Simulation summary

Crystal, Space group, Method, Result
CaLaNi2Pt6B2, Cmmm, r2SCAN, Pt 5d electron count per atom (filled states) 8.9; occupied Pt 5d band center relative to the Fermi level -4.04 eV; B 2p electron count per atom (filled states) 2.6; occupied B 2p band center relative to the Fermi level -5.44 eV
Al4PdIrSc2, Amm2, r2SCAN, interband ε_2 at 3 eV 12; interband ε_2 at 5 eV 9.6
Co4Ti2Zr3, C2/m, r2SCAN, mean Bader atomic volume of zirconium 15.3 Å3; mean Bader atomic volume of titanium 11.3 Å3; mean Bader atomic volume of cobalt 18.7 Å3
Ta2Se9, P-1, r²SCAN+rVV10, calculated E_g (direct) 0.75 eV; bandgap calculated with spin–orbit coupling (SOC) 0.68 eV
TaBS, R-3m, r²SCAN+rVV10, real relative permittivity (n² − k²) at 633 nm 9.0; imaginary part of the dielectric function at 633 nm 9.2
AgBS2, P21, r2SCAN, electron effective mass m_e* at 25° to [10−1] 1.3 m0; electron effective mass along b 1.9 m0; electron effective mass m_e* at 6° to [101] 2.7 m0
CuIrRh6, P4/mmm, r2SCAN, mean atomic volume 13.6 Å^3/atom
ScY2N3, P-3m1, HSE06, calculated band gap 0.99 eV
Pd9LaCa2, R-3m, r2SCAN, Ca 3d contribution to N(E_F) in states per eV per Ca atom 0.087; La 5d contribution to N(E_F) in states per eV per La atom 0.28; La 4f contribution to N(E_F) in states per eV per La atom 0.027; Pd 4d contribution to N(E_F) in states per eV per Pd atom 0.63
Co2CaSiC, Cmcm, r2SCAN, ΔE_f -0.29 eV atom⁻¹
InAu4Ca, Cmcm, r2SCAN, N(E_F) 0.31 per eV per atom
C4HBr2NO2, P21/c, r²SCAN+rVV10, N 2p electron count per atom (filled states) 3.9; N 2p-band center vs. VBM (occupied states) -6.11 eV; Br 4p electron count per atom (filled states) 4.9; Br 4p-band center vs. VBM (occupied states) -2.36 eV
In2IrBa3, C2/c, r2SCAN, mean atomic volume 37.7 Å^3/atom
Ga2Cu4La3, C2/m, r2SCAN, interband ε_2 at 3 eV 8.6; interband ε_2 at 5 eV 7.3
In2CuSbO6, R3, r2SCAN, "free-carrier plasma frequency 0.61 eV; Fermi-surface rms average of v_F 1.27 ×10⁵ m/s; ρλ 280 ×10⁻¹⁶ Ω m²; ħω_p,min 0.53 eV; Drude plasma energy (maximum over directions) 0.65 eV; electrical resistivity times electron mean free path (ρ·λ) for transport along the best axis 224 ×10⁻¹⁶ Ω m²"
Al4PtIrY2, Amm2, r2SCAN, mean Bader atomic volume of yttrium 15.8 Å3; mean Bader atomic volume of iridium 37.5 Å3; mean Bader atomic volume of platinum 35.9 Å3; mean Bader atomic volume of aluminum 11.9 Å3